Computed values

Calculations on orthorhombic titanium orthosilicate (space group Cmmm) with LDA yield a ΔH_f of -3.24 eV atom⁻¹.
Calculations on rhombohedral intermetallic Ir3CuAl3 (space group R3m) with r²SCAN yield a ΔH_f of -0.21 eV atom⁻¹.
With r²SCAN, we obtain for tetragonal intermetallic Fe7Sn (space group I4/mmm) a ΔH_f of 0.03 eV atom⁻¹.
Calculations on triclinic C4H6N4O3S2 (space group P-1) with rVV10 yield a ΔH_f of -0.33 eV atom⁻¹.
Experiment gives SrN6 (Fddd) a formation enthalpy of 8.8 kJ/mol (298 K). Calculations on monoclinic SrN6 (strontium nitride) (space group P21/m) with PET-OMat-S (machine-learned potential) yield a ΔH_f of -0.27 eV atom⁻¹.
With rMS-RPBEl, we obtain for Sr4Pt3P (space group Pmm2) a ΔH_f of -0.78 eV atom⁻¹.
With PBEsol, we obtain for orthorhombic intermetallic OsIn2 (space group Fddd) a ΔH_f of 0.34 eV atom⁻¹.
With r²SCAN, we obtain for tetragonal intermetallic Sc3ZrIr2Rh2 (space group P4mm) a ΔH_f of -1.06 eV atom⁻¹.
With r2SCAN+rVV10, we obtain for tetragonal ordered Ga0.2Al0.8As (space group I-4m2) (remark: doubtful: it includes the strain energy of another functional's geometry) a ΔH_f of -0.57 eV atom⁻¹.
With SCAN, we obtain for ScPO4 (space group Cmcm) (remark: doubtful: it includes the strain energy of another functional's geometry) a ΔH_f of -3.19 eV atom⁻¹.
With LDA, we obtain for tetragonal Ni5SnP (nickel tin phosphide) (space group P4/mmm) a ΔH_f of -0.44 eV atom⁻¹.
With LDA, we obtain for Ti3W3C4 (space group P3m1) (remark: doubtful: it includes the strain energy of another functional's geometry) a ΔH_f of -0.23 eV atom⁻¹.
With r²SCAN, we obtain for orthorhombic Pb2CdSnS4 (lead cadmium tin sulfide) (space group Imm2) a ΔH_f of -0.58 eV atom⁻¹.
With PBEsol, we obtain for monoclinic ordered La4PTe2Se0.5S0.5 (space group C2/m) a ΔH_f of -1.78 eV atom⁻¹.
With PBEsol, we obtain for monoclinic intermetallic Ni4Sn3Bi (space group Cm) a ΔH_f of -0.25 eV atom⁻¹.
Calculations on monoclinic C7H6N2O8 (space group C2) with SevenNet-l3i5 (machine-learned potential) (remark: doubtful: it includes the strain energy of another functional's geometry) yield a ΔH_f of -0.48 eV atom⁻¹.
Calculations on hexagonal intermetallic ScTiZr6 (space group P-6m2) with SCAN (remark: doubtful: it includes the strain energy of another functional's geometry) yield a ΔH_f of 0.00 eV atom⁻¹.
Calculations on orthorhombic In5AlP3Sb3 (space group Amm2) with BEEF-vdW yield a ΔH_f of 0.08 eV atom⁻¹.
With LDA, we obtain for tetragonal AgIn3As2Te2 (space group P-4m2) a ΔH_f of -0.20 eV atom⁻¹.
With PBEsol, we obtain for cubic intermetallic TiMnFeGa (space group P-43m) a ΔH_f of -0.36 eV atom⁻¹.
Calculations on tetragonal intermetallic Fe6PtPdNi2 (space group P4mm) with HSE06 yield a ΔH_f of -0.26 eV atom⁻¹.
With PBEsol, we obtain for BaSr2CaMg4Co4Sn8 (space group I4/mmm) a ΔH_f of -0.26 eV atom⁻¹.
Calculations on tetragonal sulfur(IV) oxide (space group P42/mnm) with LDA (remark: doubtful: it includes the strain energy of another functional's geometry) yield a ΔH_f of -0.41 eV atom⁻¹.
With rev-vdW-DF2, we obtain for GaAs3Sb4Se4Te8 (space group Pm) a ΔH_f of -0.14 eV atom⁻¹.